Relaxed structures from a DFT study of these cases:
- a 2-atom Pd cluster on monolayer 1T-HfS2
- a single Pd adatom on monolayer 1T-HfS2
- a 3-atom Pd cluster on monolayer 1T-HfS2
- a 4-atom Pd cluster on monolayer 1T-HfS2
- a 5-atom Pd cluster on monolayer 1T-HfS2
- a 6-atom Pd cluster on monolayer 1T-HfS2

They can include metastable forms and reference structures, such as a clean host or a free molecule. Learned potentials proposed many of the starting structures, and made any amorphous part.

A slab (Hf16PdS32), relaxed in r2SCAN+rVV10:
49
Lattice="14.534 0 0 7.267 12.5868 0 0 0 21.4" pbc="T T F"
S 9.079 5.243 1.94
S 7.263 8.388 1.94
S 10.902 8.392 1.937
S 7.259 2.048 2.023
S 10.913 2.047 2.021
S 3.633 2.098 2.004
S 14.539 2.101 2.003
S 5.433 5.234 1.977
S 12.739 5.235 1.973
S 16.35 5.243 2.004
S 14.578 8.403 2.021
S 18.121 8.408 2.023
S 9.086 11.561 1.973
S 12.749 11.571 2.021
S 19.947 11.574 2.021
S 16.354 11.54 2.097
Hf 1.819 3.148 3.447
Hf 5.454 3.147 3.432
Hf 12.715 3.149 3.43
Hf 9.086 3.165 3.359
Hf 3.637 6.296 3.432
Hf 7.26 6.289 3.396
Hf 10.907 6.29 3.388
Hf 14.53 6.293 3.435
Hf 5.466 9.434 3.36
Hf 9.082 9.447 3.388
Hf 12.7 9.431 3.359
Hf 7.269 12.585 3.43
Hf 10.899 12.583 3.435
Hf 16.347 9.447 3.554
Hf 14.539 12.58 3.555
Hf 18.161 12.583 3.56
S 7.275 4.215 4.836
S 10.896 4.221 4.834
S 5.471 7.34 4.836
S 9.087 7.344 4.812
S 12.691 7.336 4.835
S 7.286 10.473 4.835
S 10.881 10.47 4.835
S 1.815 1.044 4.877
S 5.427 1.063 4.913
S 12.745 1.065 4.911
S 3.642 4.2 4.875
S 14.529 4.196 4.876
S 16.351 7.315 4.912
S 9.08 1.217 4.953
S 14.383 10.402 4.955
S 18.312 10.402 4.952
Pd 16.346 11.535 5.567

A slab (Hf16PdS32), relaxed in PBEsol:
49
Lattice="14.3895 0 0 7.1948 12.4617 0 0 0 21.1873" pbc="T T F"
S 5.375 5.181 1.93
S 8.996 5.186 1.894
S 12.609 5.18 1.931
S 7.191 8.314 1.895
S 10.798 8.311 1.897
S 8.992 11.445 1.931
S 7.18 2.024 1.978
S 10.803 2.025 1.979
S 3.596 2.08 1.962
S 14.391 2.078 1.962
S 16.19 5.189 1.962
S 14.445 8.326 1.978
S 17.933 8.322 1.978
S 12.634 11.461 1.979
S 19.746 11.459 1.978
S 16.186 11.422 2.056
Hf 8.991 3.131 3.326
Hf 7.191 6.229 3.349
Hf 5.408 9.338 3.326
Hf 12.579 9.34 3.325
Hf 1.798 3.115 3.414
Hf 5.399 3.119 3.398
Hf 12.586 3.118 3.398
Hf 3.603 6.232 3.399
Hf 10.797 6.229 3.354
Hf 14.385 6.233 3.395
Hf 8.993 9.352 3.355
Hf 7.194 12.457 3.397
Hf 10.792 12.457 3.395
Hf 16.189 9.352 3.527
Hf 14.397 12.46 3.528
Hf 17.98 12.458 3.524
S 1.8 1.03 4.847
S 7.202 4.183 4.808
S 10.783 4.178 4.808
S 14.383 4.16 4.848
S 5.424 7.261 4.809
S 8.991 7.268 4.788
S 12.566 7.263 4.808
S 7.211 10.364 4.808
S 10.776 10.367 4.808
S 5.366 1.055 4.885
S 12.617 1.054 4.885
S 8.997 1.213 4.936
S 3.602 4.157 4.85
S 16.187 7.235 4.885
S 14.239 10.298 4.935
S 18.14 10.301 4.936
Pd 16.188 11.423 5.531

A slab (Hf16PdS32), relaxed in rev-vdW-DF2:
49
Lattice="14.5171 0 0 7.2586 12.5722 0 0 0 21.3752" pbc="T T F"
S 9.077 5.236 1.915
S 7.258 8.386 1.916
S 10.89 8.383 1.919
S 7.242 2.04 2.006
S 10.9 2.042 2.006
S 3.627 2.099 1.99
S 14.518 2.096 1.99
S 5.422 5.226 1.957
S 12.721 5.226 1.958
S 16.334 5.235 1.99
S 14.575 8.401 2.006
S 18.09 8.396 2.005
S 9.071 11.547 1.958
S 12.748 11.565 2.006
S 19.921 11.562 2.006
S 16.328 11.523 2.085
Hf 9.071 3.162 3.349
Hf 5.458 9.418 3.348
Hf 12.688 9.421 3.348
Hf 1.813 3.143 3.445
Hf 5.447 3.146 3.43
Hf 12.698 3.144 3.43
Hf 3.634 6.287 3.431
Hf 7.255 6.284 3.377
Hf 10.893 6.284 3.384
Hf 14.513 6.288 3.426
Hf 9.073 9.435 3.384
Hf 7.257 12.568 3.429
Hf 10.888 12.567 3.426
Hf 16.333 9.437 3.563
Hf 14.526 12.569 3.564
Hf 18.137 12.567 3.559
S 7.267 4.22 4.84
S 10.877 4.215 4.841
S 5.474 7.327 4.841
S 9.07 7.333 4.821
S 12.678 7.329 4.84
S 7.274 10.455 4.84
S 10.873 10.457 4.84
S 1.816 1.038 4.882
S 5.415 1.063 4.921
S 12.727 1.062 4.922
S 3.633 4.193 4.886
S 14.51 4.197 4.883
S 16.33 7.301 4.922
S 9.077 1.231 4.969
S 14.359 10.386 4.967
S 18.307 10.389 4.968
Pd 16.331 11.524 5.588

A slab (Hf16Pd2S32), relaxed in r2SCAN+rVV10:
50
Lattice="14.534 0 0 7.267 12.5868 0 0 0 21.4" pbc="T T F"
S 7.26 8.388 1.94
S 10.903 8.375 1.928
S 9.088 11.548 1.92
S 12.727 11.547 1.949
S 3.642 2.125 1.981
S 14.492 2.139 2.008
S 5.453 5.23 1.998
S 12.718 5.196 2.016
S 16.35 5.244 1.982
S 14.554 8.38 1.956
S 18.159 8.39 1.968
S 16.396 11.569 2.037
S 19.933 11.568 2.002
S 7.319 2.133 2.109
S 10.878 2.102 2.14
S 9.079 5.175 2.054
Hf 7.29 12.579 3.336
Hf 3.633 0.002 3.39
Hf 16.348 3.147 3.418
Hf 7.267 6.324 3.403
Hf 10.904 6.312 3.378
Hf 14.531 6.295 3.411
Hf 18.167 6.301 3.421
Hf 9.082 9.439 3.369
Hf 12.72 9.431 3.37
Hf 16.354 9.434 3.418
Hf 19.986 9.448 3.391
Hf 14.525 12.549 3.4
Hf 5.431 3.147 3.459
Hf 10.919 0.004 3.578
Hf 12.717 3.148 3.555
Hf 9.096 3.156 3.613
S 1.827 1.033 4.822
S 5.439 7.373 4.841
S 9.085 7.386 4.828
S 12.722 7.37 4.829
S 14.507 10.44 4.839
S 7.291 10.483 4.805
S 10.899 10.482 4.802
S 5.412 1.024 4.858
S 3.606 4.208 4.873
S 14.566 4.218 4.902
S 16.347 7.342 4.856
S 18.188 10.424 4.894
S 8.99 0.772 5.039
S 12.881 0.965 4.952
S 7.129 4.352 4.957
S 10.946 4.383 4.986
Pd 10.964 2.106 5.63
Pd 8.328 2.729 6.096

A slab (Hf16Pd2S32), relaxed in r2SCAN+rVV10:
50
Lattice="14.534 0 0 7.267 12.5868 0 0 0 21.4" pbc="T T F"
S 10.9 2.104 1.931
S 16.338 11.542 1.921
S 19.996 11.527 1.918
S 7.208 2.137 2.049
S 14.585 2.123 1.994
S 16.36 5.197 2.035
S 9.061 5.256 2.005
S 12.717 5.255 1.962
S 7.287 8.358 1.996
S 10.896 8.392 1.986
S 14.514 8.381 1.952
S 18.174 8.374 1.951
S 9.143 11.55 2.011
S 12.673 11.56 2.013
S 3.65 2.114 2.136
S 5.457 5.187 2.125
Hf 21.787 12.573 3.337
Hf 10.902 0.002 3.364
Hf 9.113 3.131 3.394
Hf 12.723 3.141 3.382
Hf 10.907 6.289 3.42
Hf 14.527 6.294 3.412
Hf 18.14 6.322 3.414
Hf 5.454 9.444 3.387
Hf 9.083 9.441 3.425
Hf 12.72 9.441 3.41
Hf 16.342 9.442 3.366
Hf 14.551 12.573 3.371
Hf 7.274 6.302 3.494
Hf 1.807 3.129 3.566
Hf 5.453 3.124 3.607
Hf 10.904 12.585 3.558
S 9.124 1.024 4.819
S 12.702 1.033 4.799
S 10.936 4.187 4.835
S 16.316 7.395 4.84
S 7.248 10.492 4.826
S 14.557 10.473 4.825
S 18.162 10.496 4.799
S 1.669 0.956 4.95
S 14.463 4.211 4.884
S 12.72 7.346 4.854
S 5.443 7.404 4.876
S 9.114 7.36 4.886
S 10.908 10.453 4.905
S 5.597 0.918 4.981
S 7.486 4.214 4.966
S 3.4 4.417 5.047
Pd 3.63 2.052 5.621
Pd 5.453 4.13 6.049

A slab (Hf16Pd2S32), relaxed in r2SCAN+rVV10:
50
Lattice="14.534 0 0 7.267 12.5868 0 0 0 21.4" pbc="T T F"
S 3.618 2.088 1.933
S 5.469 5.227 1.884
S 9.131 5.217 1.937
S 7.291 8.384 1.884
S 18.184 8.381 1.93
S 9.084 11.556 1.933
S 7.287 2.017 2.02
S 10.918 2.035 2.032
S 14.511 2.111 1.974
S 12.78 5.26 2.032
S 16.3 5.267 1.985
S 10.981 8.415 2.02
S 19.939 11.57 1.985
S 14.529 8.442 2.114
S 12.769 11.508 2.094
S 16.304 11.517 2.114
Hf 5.464 3.134 3.347
Hf 3.685 6.235 3.325
Hf 7.295 6.277 3.346
Hf 5.527 9.425 3.325
Hf 9.101 9.434 3.348
Hf 3.607 0.015 3.394
Hf 14.525 0 3.384
Hf 9.098 3.136 3.386
Hf 12.712 3.15 3.446
Hf 16.347 3.154 3.384
Hf 10.918 6.287 3.386
Hf 16.478 9.367 3.41
Hf 7.235 -0.001 3.604
Hf 14.555 6.324 3.561
Hf 12.703 9.468 3.605
Hf 18.152 12.554 3.562
S 1.8 1.059 4.829
S 3.656 4.188 4.795
S 7.26 4.211 4.792
S 5.497 7.315 4.762
S 9.067 7.34 4.792
S 7.284 10.473 4.795
S 12.751 1.041 4.895
S 5.354 1.147 4.874
S 10.894 4.199 4.851
S 14.558 4.17 4.895
S 16.532 7.229 4.915
S 18.355 10.387 4.914
S 10.767 10.524 4.875
S 9.102 1.154 4.972
S 12.636 7.273 4.972
S 13.945 10.83 5.373
Pd 14.763 8.634 5.47
Pd 16.257 11.224 5.47

A slab (Hf16Pd2S32), relaxed in PBEsol:
50
Lattice="14.3895 0 0 7.1948 12.4617 0 0 0 21.1873" pbc="T T F"
S 3.609 2.108 1.938
S 16.191 5.193 1.938
S 7.185 8.303 1.894
S 10.798 8.288 1.883
S 14.414 8.297 1.912
S 17.978 8.306 1.926
S 8.996 11.434 1.87
S 12.605 11.432 1.904
S 14.346 2.124 1.961
S 8.99 5.121 2.008
S 12.593 5.141 1.973
S 5.4 5.173 1.96
S 16.237 11.459 2.001
S 19.725 11.457 1.962
S 7.243 2.112 2.067
S 10.772 2.079 2.096
Hf 3.597 0 3.348
Hf 10.796 6.247 3.346
Hf 8.992 9.345 3.327
Hf 12.594 9.337 3.333
Hf 7.218 12.455 3.296
Hf 1.799 3.115 3.382
Hf 5.376 3.113 3.433
Hf 14.389 6.234 3.375
Hf 17.987 6.239 3.389
Hf 7.195 6.263 3.368
Hf 16.191 9.341 3.386
Hf 19.789 9.356 3.355
Hf 14.381 12.424 3.372
Hf 12.596 3.118 3.519
Hf 10.809 0.003 3.552
Hf 9.005 3.126 3.567
S 1.808 1.021 4.792
S 5.348 1.007 4.833
S 5.385 7.302 4.816
S 8.994 7.316 4.8
S 12.598 7.296 4.803
S 16.183 7.268 4.833
S 14.361 10.333 4.816
S 7.221 10.381 4.775
S 10.789 10.377 4.771
S 12.766 0.953 4.929
S 3.566 4.168 4.852
S 14.424 4.179 4.875
S 7.053 4.32 4.939
S 18.007 10.315 4.872
S 8.889 0.765 5.03
S 10.835 4.343 4.965
Pd 10.857 2.083 5.578
Pd 8.247 2.719 6.055

A slab (Hf16Pd2S32), relaxed in rev-vdW-DF2:
50
Lattice="14.5171 0 0 7.2586 12.5722 0 0 0 21.3752" pbc="T T F"
S 7.25 8.38 1.922
S 10.892 8.369 1.908
S 14.54 8.372 1.94
S 9.079 11.529 1.894
S 12.711 11.532 1.927
S 3.638 2.123 1.962
S 14.472 2.144 1.988
S 5.446 5.221 1.985
S 9.069 5.16 2.039
S 12.708 5.184 1.999
S 16.334 5.239 1.967
S 18.137 8.38 1.954
S 16.383 11.559 2.025
S 19.9 11.556 1.986
S 7.314 2.136 2.095
S 10.865 2.101 2.133
Hf 7.283 12.564 3.318
Hf 3.626 0 3.38
Hf 1.813 3.142 3.413
Hf 7.26 6.318 3.395
Hf 10.892 6.305 3.365
Hf 14.515 6.289 3.406
Hf 18.147 6.294 3.421
Hf 9.072 9.428 3.364
Hf 12.706 9.42 3.366
Hf 16.335 9.425 3.417
Hf 19.964 9.439 3.387
Hf 14.506 12.535 3.392
Hf 5.423 3.14 3.457
Hf 10.907 0.005 3.586
Hf 12.705 3.145 3.558
Hf 9.085 3.152 3.619
S 1.821 1.028 4.826
S 5.436 7.365 4.849
S 9.077 7.375 4.834
S 12.706 7.36 4.835
S 14.488 10.431 4.848
S 7.284 10.478 4.809
S 10.887 10.471 4.809
S 5.399 1.016 4.864
S 3.6 4.202 4.884
S 14.552 4.215 4.912
S 16.327 7.333 4.867
S 18.167 10.409 4.907
S 12.881 0.957 4.96
S 7.112 4.354 4.968
S 10.935 4.39 4.996
S 8.969 0.764 5.055
Pd 10.955 2.103 5.646
Pd 8.313 2.731 6.119

A slab (Hf16Pd3S32), relaxed in r2SCAN+rVV10:
51
Lattice="14.534 0 0 7.267 12.5868 0 0 0 21.4" pbc="T T F"
S 10.906 2.101 1.855
S 14.562 2.094 1.914
S 12.728 5.271 1.914
S 3.682 2.122 2.029
S 7.196 2.112 1.976
S 9.033 5.287 1.952
S 10.896 8.414 1.96
S 14.579 8.421 2.029
S 9.102 11.523 1.96
S 12.709 11.533 1.975
S 16.328 11.47 1.976
S 19.996 11.473 1.952
S 16.445 5.298 2.116
S 7.228 8.369 2.052
S 5.402 5.263 2.159
S 18.16 8.34 2.159
Hf 10.897 0.021 3.282
Hf 9.1 3.134 3.282
Hf 12.728 3.153 3.34
Hf 7.276 0.005 3.389
Hf 1.804 3.113 3.381
Hf 10.896 6.293 3.364
Hf 14.498 6.299 3.381
Hf 9.08 9.438 3.413
Hf 12.711 9.444 3.42
Hf 7.264 12.583 3.365
Hf 10.9 12.58 3.421
Hf 7.283 6.278 3.509
Hf 19.979 9.462 3.509
Hf 5.466 3.141 3.569
Hf 16.354 9.457 3.569
Hf 3.648 6.302 3.685
S 1.785 1.01 4.831
S 9.117 1.068 4.763
S 12.707 1.068 4.758
S 10.912 4.177 4.758
S 14.487 4.168 4.806
S 12.668 7.334 4.831
S 5.47 0.988 4.893
S 7.453 4.084 4.914
S 9.142 7.343 4.869
S 7.297 10.539 4.869
S 10.895 10.486 4.859
S 14.491 10.536 4.893
S 18.164 10.706 4.915
S 3.525 3.924 5.042
S 16.062 7.384 5.042
S 5.674 7.471 5.08
Pd 5.521 5.182 5.653
Pd 18.149 8.484 5.653
Pd 17.466 5.889 6.193

A slab (Hf16Pd3S32), relaxed in r2SCAN+rVV10:
51
Lattice="14.534 0 0 7.267 12.5868 0 0 0 21.4" pbc="T T F"
S 10.894 2.074 1.911
S 14.539 2.075 1.909
S 5.447 5.231 1.854
S 9.107 5.243 1.894
S 16.327 5.245 1.895
S 12.716 5.269 1.947
S 19.983 11.561 1.939
S 3.641 1.976 2.005
S 7.26 1.975 2.007
S 10.829 8.402 2.006
S 14.605 8.404 2.009
S 7.326 8.454 1.971
S 18.107 8.455 1.973
S 9.172 11.514 2.113
S 16.263 11.515 2.116
S 12.72 11.491 2.188
Hf 1.851 3.125 3.333
Hf 5.45 3.12 3.322
Hf 9.05 3.125 3.336
Hf 12.717 3.15 3.327
Hf 3.653 6.28 3.283
Hf 7.246 6.278 3.279
Hf 12.716 9.256 3.291
Hf 5.453 9.432 3.34
Hf 10.905 0.019 3.389
Hf 14.53 0.019 3.386
Hf 10.849 6.244 3.414
Hf 14.584 6.243 3.415
Hf 9.029 9.46 3.587
Hf 16.409 9.463 3.588
Hf 10.908 12.555 3.681
Hf 14.527 12.556 3.685
S 3.638 4.212 4.75
S 7.261 4.213 4.749
S 5.451 7.317 4.742
S 12.719 1.078 4.812
S 10.894 4.158 4.796
S 14.541 4.157 4.796
S 1.721 1.151 4.879
S 9.181 1.153 4.881
S 12.718 7.08 4.917
S 8.953 7.223 4.878
S 16.476 7.223 4.881
S 7.158 10.515 4.873
S 18.277 10.515 4.874
S 5.449 1.236 4.983
Pd 10.954 8.532 5.434
Pd 14.48 8.535 5.438
S 10.377 10.82 5.386
Pd 12.72 10.752 5.396
S 15.062 10.823 5.392

A slab (Hf16Pd3S32), relaxed in PBEsol:
51
Lattice="14.3895 0 0 7.1948 12.4617 0 0 0 21.1873" pbc="T T F"
S 10.796 2.079 1.8
S 7.114 2.093 1.931
S 14.425 2.073 1.868
S 8.938 5.243 1.909
S 12.605 5.226 1.868
S 10.787 8.334 1.917
S 16.162 11.345 1.931
S 9.013 11.406 1.917
S 12.581 11.418 1.931
S 19.802 11.35 1.909
S 3.647 2.104 1.991
S 7.151 8.283 2.017
S 14.438 8.338 1.991
S 5.35 5.21 2.114
S 16.285 5.248 2.075
S 17.979 8.259 2.114
Hf 10.79 0.021 3.238
Hf 9.011 3.103 3.238
Hf 7.206 0.006 3.349
Hf 14.386 0 3.328
Hf 12.604 3.123 3.291
Hf 10.79 6.228 3.328
Hf 1.787 3.082 3.353
Hf 14.355 6.238 3.353
Hf 8.992 9.346 3.382
Hf 12.584 9.349 3.387
Hf 10.791 12.454 3.387
Hf 5.413 3.104 3.537
Hf 7.213 6.217 3.479
Hf 16.187 9.366 3.538
Hf 19.783 9.37 3.479
Hf 3.615 6.242 3.635
S 9.03 1.06 4.729
S 12.577 1.06 4.724
S 10.804 4.131 4.724
S 1.767 0.998 4.808
S 14.335 4.123 4.775
S 9.056 7.271 4.845
S 12.54 7.262 4.808
S 7.227 10.438 4.845
S 10.786 10.381 4.837
S 5.416 0.97 4.867
S 7.39 4.029 4.891
S 14.34 10.437 4.867
S 17.977 10.616 4.891
S 3.482 3.878 5.034
S 15.892 7.307 5.034
S 5.627 7.403 5.076
Pd 5.478 5.129 5.592
Pd 17.973 8.41 5.592
Pd 17.297 5.832 6.147

A slab (Hf16Pd3S32), relaxed in rev-vdW-DF2:
51
Lattice="14.5171 0 0 7.2586 12.5722 0 0 0 21.3752" pbc="T T F"
S 10.897 2.1 1.823
S 14.545 2.09 1.892
S 9.022 5.288 1.931
S 12.711 5.265 1.892
S 10.884 8.406 1.946
S 9.093 11.509 1.946
S 19.979 11.455 1.931
S 3.683 2.119 2.016
S 7.178 2.11 1.958
S 7.215 8.357 2.042
S 14.565 8.416 2.016
S 16.304 11.448 1.958
S 12.693 11.519 1.961
S 16.436 5.299 2.103
S 5.391 5.257 2.151
S 18.136 8.326 2.151
Hf 10.885 0.023 3.261
Hf 9.092 3.129 3.261
Hf 12.713 3.149 3.329
Hf 7.269 0.006 3.383
Hf 1.8 3.109 3.371
Hf 10.884 6.284 3.36
Hf 14.48 6.29 3.37
Hf 9.069 9.427 3.411
Hf 12.697 9.432 3.421
Hf 10.887 12.565 3.421
Hf 21.773 12.57 3.36
Hf 7.276 6.267 3.508
Hf 19.954 9.454 3.508
Hf 5.461 3.136 3.574
Hf 16.335 9.447 3.574
Hf 3.646 6.296 3.696
S 1.782 1.013 4.84
S 9.112 1.07 4.763
S 12.687 1.067 4.761
S 10.896 4.168 4.761
S 14.467 4.162 4.808
S 12.656 7.322 4.84
S 5.465 0.982 4.905
S 7.459 4.069 4.921
S 9.133 7.334 4.879
S 7.288 10.528 4.879
S 10.88 10.473 4.872
S 14.471 10.528 4.905
S 18.142 10.711 4.922
S 3.511 3.91 5.056
S 16.03 7.372 5.056
S 5.682 7.471 5.097
Pd 5.521 5.173 5.668
Pd 18.129 8.481 5.668
Pd 17.438 5.877 6.217

A slab (Hf16Pd4S32), relaxed in r2SCAN+rVV10:
52
Lattice="14.534 0 0 7.267 12.5868 0 0 0 21.4" pbc="T T F"
S 9.086 5.227 1.836
S 12.757 5.242 1.929
S 7.211 8.442 1.921
S 10.918 8.421 1.895
S 9.077 11.573 1.942
S 7.25 2.019 1.981
S 10.915 2.032 1.956
S 3.623 2.1 1.976
S 14.555 2.099 1.969
S 5.379 5.244 1.957
S 19.945 11.523 2.04
S 12.766 11.57 2.029
S 16.388 5.271 2.055
S 14.633 8.436 2.162
S 18.119 8.415 2.158
S 16.34 11.472 2.171
Hf 7.277 6.283 3.247
Hf 9.076 3.159 3.291
Hf 10.879 6.296 3.31
Hf 9.072 9.445 3.339
Hf 3.627 0.007 3.412
Hf 14.531 0.002 3.403
Hf 1.827 3.137 3.44
Hf 5.461 3.149 3.388
Hf 12.707 3.128 3.375
Hf 14.507 6.26 3.379
Hf 12.663 9.458 3.38
Hf 10.892 0.012 3.504
Hf 5.472 9.43 3.492
Hf 7.271 0.012 3.577
Hf 3.672 6.293 3.56
Hf 16.384 9.445 3.726
S 9.072 7.331 4.726
S 7.3 4.222 4.751
S 10.888 4.223 4.755
S 12.526 7.374 4.842
S 10.83 10.491 4.82
S 1.812 1.033 4.861
S 5.405 1.092 4.893
S 12.747 1.089 4.87
S 9.084 1.253 4.923
S 3.667 4.132 4.895
S 14.502 4.093 4.882
S 5.673 7.238 4.895
S 7.328 10.492 4.854
S 14.241 10.525 5.048
S 16.397 7.078 5.084
S 18.401 10.643 5.083
Pd 18.296 8.385 5.658
Pd 16.312 11.594 5.667
Pd 14.353 6.326 5.988
Pd 15.579 8.959 6.222

A slab (Hf16Pd4S32), relaxed in r2SCAN+rVV10:
52
Lattice="14.534 0 0 7.267 12.5868 0 0 0 21.4" pbc="T T F"
S 7.287 2.11 1.882
S 3.572 2.155 1.903
S 5.451 5.277 1.913
S 18.178 8.397 1.939
S 12.737 11.456 1.903
S 16.381 11.523 1.914
S 10.966 2.127 2.044
S 16.32 5.207 2.014
S 9.143 5.287 2.043
S 7.3 8.413 2
S 14.487 8.382 2.014
S 9.015 11.499 1.977
S 20.019 11.556 2.001
S 14.494 2.117 2.108
S 10.898 8.347 2.107
S 12.664 5.214 2.212
Hf 3.667 0.019 3.18
Hf 7.271 0.007 3.312
Hf 5.458 3.146 3.311
Hf 9.058 3.132 3.385
Hf 3.639 6.295 3.382
Hf 7.247 6.289 3.38
Hf 14.582 6.32 3.425
Hf 16.355 9.444 3.382
Hf 19.975 9.435 3.399
Hf 18.153 12.572 3.382
Hf 1.816 3.134 3.534
Hf 12.706 9.446 3.534
Hf 9.082 9.451 3.501
Hf 7.276 12.579 3.501
Hf 12.713 3.112 3.617
Hf 10.869 6.308 3.618
S 5.457 1.053 4.711
S 9.028 1.006 4.8
S 3.701 4.2 4.83
S 7.201 4.169 4.799
S 5.425 7.341 4.83
S 16.419 7.381 4.841
S 14.572 10.546 4.831
S 18.154 10.467 4.831
S 2.016 0.954 4.853
S 7.247 10.477 4.915
S 10.918 10.707 4.853
S 12.596 0.887 4.991
S 10.652 4.055 5.023
S 14.702 4.354 5.034
S 8.883 7.318 4.989
S 12.943 7.411 5.034
Pd 14.619 1.96 5.607
Pd 10.822 8.53 5.606
Pd 12.668 3.647 6.191
Pd 11.334 5.998 6.19

A slab (Hf16Pd4S32), relaxed in r2SCAN+rVV10:
52
Lattice="14.534 0 0 7.267 12.5868 0 0 0 21.4" pbc="T T F"
S 7.245 8.377 1.945
S 10.9 8.418 1.898
S 14.556 8.377 1.945
S 9.079 11.551 1.921
S 12.723 11.551 1.921
S 3.633 2.116 1.976
S 5.454 5.233 2.002
S 16.348 5.232 2.002
S 18.168 8.376 1.976
S 16.398 11.557 1.999
S 19.938 11.557 1.999
S 7.327 2.145 2.064
S 14.473 2.145 2.064
S 9.065 5.149 2.069
S 12.737 5.149 2.069
S 10.9 2.12 2.177
Hf 10.901 6.347 3.297
Hf 3.633 0.004 3.386
Hf 1.82 3.13 3.434
Hf 5.444 3.129 3.434
Hf 3.634 6.287 3.441
Hf 7.262 6.316 3.41
Hf 14.538 6.317 3.409
Hf 9.075 9.446 3.363
Hf 12.726 9.447 3.363
Hf 16.354 9.44 3.399
Hf 19.981 9.441 3.399
Hf 7.281 12.568 3.352
Hf 14.521 12.569 3.352
Hf 18.167 12.576 3.549
Hf 9.095 3.104 3.661
Hf 12.705 3.104 3.661
S 1.84 1.018 4.838
S 5.427 1.018 4.838
S 9.085 7.39 4.805
S 12.716 7.39 4.805
S 7.287 10.469 4.814
S 10.9 10.48 4.795
S 14.514 10.469 4.814
S 3.634 4.195 4.872
S 5.448 7.361 4.859
S 16.353 7.361 4.859
S 18.168 10.436 4.893
S 8.931 0.892 4.979
S 12.87 0.893 4.978
S 7.13 4.261 4.967
S 14.671 4.26 4.967
S 10.9 4.499 4.961
Pd 10.9 1.841 5.778
Pd 9.117 3.904 6.253
Pd 12.684 3.91 6.252
Pd 10.903 3.272 8.048

A slab (Hf16Pd4S32), relaxed in r2SCAN+rVV10:
52
Lattice="14.534 0 0 7.267 12.5868 0 0 0 21.4" pbc="T T F"
S 14.531 8.393 1.84
S 7.247 2.109 1.899
S 10.919 2.089 1.939
S 5.474 5.238 1.944
S 12.699 5.229 1.889
S 9.057 5.273 1.918
S 16.372 11.565 1.882
S 14.574 2.146 2.008
S 16.374 5.16 1.961
S 18.27 8.41 1.984
S 10.791 8.464 2.016
S 19.981 11.469 2.045
S 12.612 11.593 1.992
S 3.573 2.04 2.103
S 7.263 8.476 2.135
S 9.041 11.581 2.195
Hf 14.384 0.103 3.336
Hf 9.082 3.145 3.319
Hf 10.902 6.312 3.341
Hf 14.538 6.313 3.275
Hf 18.162 6.301 3.34
Hf 16.343 9.432 3.263
Hf 12.732 9.452 3.305
Hf 14.508 12.576 3.323
Hf 5.459 3.137 3.379
Hf 12.701 3.211 3.403
Hf 7.27 6.267 3.416
Hf 18.104 12.573 3.408
Hf 1.86 3.188 3.571
Hf 5.44 9.382 3.649
Hf 9.062 9.456 3.602
Hf 3.619 0.003 3.672
S 12.737 7.346 4.74
S 16.326 7.358 4.734
S 14.568 10.483 4.733
S 9.047 1.067 4.79
S 7.289 4.164 4.816
S 10.872 4.217 4.795
S 5.595 1.088 4.871
S 12.468 1.213 4.928
S 3.698 4.26 4.871
S 14.495 4.375 4.874
S 5.4 7.203 4.898
S 9.125 7.162 4.904
S 17.972 10.448 4.884
S 11.192 10.456 5.004
S 2.315 1.297 5.34
S 7.181 9.857 5.449
Pd 14.612 1.999 5.451
Pd 20.104 11.571 5.456
Pd 8.384 11.863 5.465
Pd 9.457 9.305 6.15

A slab (Hf16Pd4S32), relaxed in PBEsol:
52
Lattice="14.3895 0 0 7.1948 12.4617 0 0 0 21.1873" pbc="T T F"
S 8.993 5.171 1.78
S 10.813 8.343 1.848
S 7.172 1.99 1.937
S 10.809 2.002 1.914
S 3.577 2.078 1.937
S 14.416 2.081 1.934
S 5.315 5.19 1.912
S 12.633 5.183 1.875
S 7.136 8.366 1.875
S 8.986 11.465 1.903
S 16.235 5.215 2.011
S 19.744 11.41 2.006
S 12.639 11.459 1.993
S 17.942 8.329 2.11
S 14.492 8.36 2.112
S 16.178 11.359 2.126
Hf 8.986 3.126 3.247
Hf 7.205 6.22 3.2
Hf 12.579 3.098 3.341
Hf 10.768 6.233 3.258
Hf 14.365 6.197 3.321
Hf 8.983 9.351 3.301
Hf 12.536 9.364 3.348
Hf 3.59 0.007 3.385
Hf 14.388 0.004 3.377
Hf 1.807 3.105 3.42
Hf 5.405 3.119 3.351
Hf 7.195 0.015 3.544
Hf 10.784 0.014 3.477
Hf 3.641 6.229 3.53
Hf 5.422 9.339 3.458
Hf 16.228 9.352 3.675
S 7.229 4.182 4.717
S 10.775 4.187 4.72
S 8.985 7.256 4.691
S 1.792 1.022 4.848
S 12.391 7.295 4.814
S 7.26 10.387 4.831
S 10.718 10.385 4.798
S 5.347 1.084 4.871
S 12.622 1.082 4.851
S 8.986 1.258 4.904
S 3.634 4.087 4.874
S 14.351 4.061 4.866
S 5.636 7.157 4.874
S 14.095 10.413 5.031
S 16.232 6.991 5.073
S 18.226 10.54 5.075
Pd 18.127 8.295 5.599
Pd 16.155 11.488 5.609
Pd 14.2 6.249 5.929
Pd 15.42 8.86 6.169
